First-principles data

Formula  Symmetry  Functional  Result
Sc6IrP2  P-62m  r²SCAN  states at the Fermi level per eV per atom of its element (Sc 3d) 0.62; states at the Fermi level per eV per atom of its element (Ir 5d) 0.20; states at the Fermi level per eV per atom of its element (P 3p) 0.051
tetragonal calcium palladium copper arsenide CaPdCuAs2  I-4m2  r²SCAN  states at the Fermi level per eV per atom of its element (Ca 3d) 0.14; states at the Fermi level per eV per atom of its element (Pd 4d) 0.24; states at the Fermi level per eV per atom of its element (Cu 3d) 0.094; states at the Fermi level per eV per atom of its element (As 4s) 0.031; states at the Fermi level per eV per atom of its element (As 4p) 0.28
tetragonal tin  I41/amd  r²SCAN  states at the Fermi level per eV per atom of its element (Sn 5s) 0.084; states at the Fermi level per eV per atom of its element (Sn 5p) 0.47
LaIrPd2Al4  R-3m  r²SCAN  states at the Fermi level per eV per atom of its element (La 5d) 0.73; states at the Fermi level per eV per atom of its element (La 4f) 0.12; states at the Fermi level per eV per atom of its element (Ir 5d) 0.38; states at the Fermi level per eV per atom of its element (Pd 4d) 0.19; states at the Fermi level per eV per atom of its element (Al 3p) 0.24
Tb4RhCd  F-43m  r²SCAN  states at the Fermi level per eV per atom of its element (Tb 5d) 0.83; states at the Fermi level per eV per atom of its element (Rh 4d) 0.15; states at the Fermi level per eV per atom of its element (Cd 4d) 0.014
TaZn3Ga3  R-3m  r²SCAN  states at the Fermi level per eV per atom of its element (Ta 5d) 0.31; states at the Fermi level per eV per atom of its element (Zn 3d) 0.006; states at the Fermi level per eV per atom of its element (Ga 4s) 0.022; states at the Fermi level per eV per atom of its element (Ga 4p) 0.21
tetragonal Ba-In-Ga compound BaInGa  P4/nmm  r²SCAN  states at the Fermi level per eV per atom of its element (Ba 5d) 0.13; states at the Fermi level per eV per atom of its element (In 5s) 0.033; states at the Fermi level per eV per atom of its element (In 5p) 0.096; states at the Fermi level per eV per atom of its element (Ga 4s) 0.009; states at the Fermi level per eV per atom of its element (Ga 4p) 0.15
V4CrSi3  I4/mcm  r²SCAN  states at the Fermi level per eV per atom of its element (V 3d) 0.95; states at the Fermi level per eV per atom of its element (Cr 3d) 0.60; states at the Fermi level per eV per atom of its element (Si 3p) 0.090
orthorhombic neodymium nickel boride NdNi12B6  Cmc21  r²SCAN  states at the Fermi level per eV per atom of its element (Nd 5d) 0.48; states at the Fermi level per eV per atom of its element (Ni 3d) 0.48; states at the Fermi level per eV per atom of its element (B 2p) 0.25
Dy2CoSi2  C2/m  r²SCAN  states at the Fermi level per eV per atom of its element (Dy 5d) 0.62; states at the Fermi level per eV per atom of its element (Co 3d) 0.61; states at the Fermi level per eV per atom of its element (Si 3p) 0.18
Nb4PTe4  Pbam  r²SCAN+rVV10  states at the Fermi level per eV per atom of its element (Nb 4d) 0.51; states at the Fermi level per eV per atom of its element (P 3p) 0.015; states at the Fermi level per eV per atom of its element (Te 5s) 0.004; states at the Fermi level per eV per atom of its element (Te 5p) 0.15
tetragonal calcium bismuth arsenide Ca8BiAs5  I-4  r²SCAN+rVV10  states at the Fermi level per eV per atom of its element (Ca 3d) 0.25; states at the Fermi level per eV per atom of its element (Bi 6s) 0.004; states at the Fermi level per eV per atom of its element (Bi 6p) 2.21; states at the Fermi level per eV per atom of its element (As 4s) 0.006; states at the Fermi level per eV per atom of its element (As 4p) 0.84
tetragonal ZrAsSe  P4/nmm  r²SCAN  states at the Fermi level per eV per atom of its element (Zr 4d) 0.73; states at the Fermi level per eV per atom of its element (As 4s) 0.037; states at the Fermi level per eV per atom of its element (As 4p) 0.14; states at the Fermi level per eV per atom of its element (Se 4p) 0.094
CsNiNpSe3  P21/m  r²SCAN+rVV10  states at the Fermi level per eV per atom of its element (Ni 3d) 0.46; states at the Fermi level per eV per atom of its element (Np 6d) 0.063; states at the Fermi level per eV per atom of its element (Np 5f) 0.80; states at the Fermi level per eV per atom of its element (Se 4p) 0.11
orthorhombic Sc-Rh-Pd-Ga compound Sc2RhPdGa4  Amm2  r²SCAN  states at the Fermi level per eV per atom of its element (Sc 3d) 0.86; states at the Fermi level per eV per atom of its element (Rh 4d) 0.47; states at the Fermi level per eV per atom of its element (Pd 4d) 0.18; states at the Fermi level per eV per atom of its element (Ga 4s) 0.035; states at the Fermi level per eV per atom of its element (Ga 4p) 0.33
monoclinic Ca-Au-In compound CaAu2In2  P21/m  r²SCAN  states at the Fermi level per eV per atom of its element (Ca 3d) 0.26; states at the Fermi level per eV per atom of its element (Au 5d) 0.065; states at the Fermi level per eV per atom of its element (In 5s) 0.062; states at the Fermi level per eV per atom of its element (In 5p) 0.37